| Crystal | Space group | Case | Theory | Calculated min. direct gap [eV] |
|---|---|---|---|---|
| (110) Rb2HgO2 surface | I4/mmm, no. 139 | 5.8 Å film | HSE12s+SOC | 3.597 |
| Mg2BrI3 | Pm | sheet, 3 layers | r2SCAN+rVV10 | 4.248 |